| Crystal | Symmetry | Functional | Conduction-band effective mass [mₑ] |
|---|---|---|---|
| C11H9BrN2O2 | P-1, no. 2 | r2SCAN+rVV10 | 8.30 |
| CsKZnCl4 | P21/m, no. 11 | r2SCAN+rVV10 | 0.44 |
| ZnAuF6 | R-3, no. 148 | r2SCAN meta-GGA | 4.10 |
| PbB2S4 | Cccm, no. 66 | r2SCAN meta-GGA | 1.00 |